First-principles data

Cu2MgSnTe4 [I-42m], (101) facet, a half layer of Mg termination above Te, from the bulk band edges by r2SCAN+rVV10 → ionization potential (IP) 5.19 eV
ecandrewsite (ZnTiO3) by DFT (r2SCAN) → minimum titanium–oxygen bond distance d_min 1.87 Å, minimum zinc–oxygen bond distance d_min 2.02 Å
V [Im-3m], (100) facet, V termination above V by DFT (r2SCAN) → electron work function 3.73 eV; vs experiment: V (bcc, Im-3m): work function = 4.3 eV (photoelectric emission)
Mg0.75Ni0.25WO4 [P2/c], randomly substituted solid solution by hybrid DFT (HSE06) → calculated E_gap 4.50 eV